DFT results

According to r²SCAN, HfTaB2 (space group P4/mmm) has a density of states within about 0.2 eV of the Fermi level of 0.298 states/eV per atom and a mean Fermi velocity of 8.280 10⁵ m/s. According to PBE, cubic TiGe (space group Fm-3m) has a density of states within about 0.2 eV of the Fermi level of 0.320 states/eV per atom, a mean Fermi velocity of 3.498 10⁵ m/s, a Drude plasma energy (mean over directions) of 2.310 eV and a resistivity times mean free path, ρλ (mean over directions) of 34.68 10⁻¹⁶ Ω m².